First-principles data

compound & space group & theory & remark & total magnetic moment per atom [Bohr magnetons per atom] \\
\hline
orthorhombic Br3 In1 Mn1 & Pnma & r2SCAN+U+rVV10 & - & 0.0 \\
hexagonal Cu1 O2 V1 & P6$_3$/mmc & r2SCAN & the magnetic order is undecided & 0.0 \\
cubic Cd1 Rh2 Se4 & Fd$\bar{3}$m & r2SCAN+rVV10 & - & 0.0 \\
tetragonal F8 Re1 W1 & P4/mmm & HSE06 & - & 0.0 \\
hexagonal C1 Ge3 Re2 Ta3 & P6$_3$/mcm & r2SCAN & - & 0.0 \\
cubic Bi1 Pd1 Se1 & P2$_1$3 & PBE & - & 0.0 \\
HfGeBr6 & P312 & HSE06+D3 & - & 0.0 \\
monoclinic Br4 K1 Sc1 & P2/c & r2SCAN & - & 0.0 \\
orthorhombic Co2 Lu1 P1 & Cmcm & PBE & - & 0.0 \\
CsRbPt & F-43m & r2SCAN & - & 0.0 \\
orthorhombic O4 Ru1 Ti1 & Cmmm & r2SCAN & - & 0.0 \\
TiTe3 & Cmcm & rev-vdW-DF2 & - & 0.0 \\
monoclinic S1 Te1 V1 & C2/m & r2SCAN & the magnetic order is undecided & 0.5 \\
triclinic Ag1 Au1 F8 & P$\bar{1}$ & r2SCAN+D4 & - & 0.0 \\
BiCdO2I & C2/m & r2SCAN+rVV10 & - & 0.0 \\
orthorhombic Be3 Cl2 O8 S2 & C222$_1$ & HSE06 & - & 0.0 \\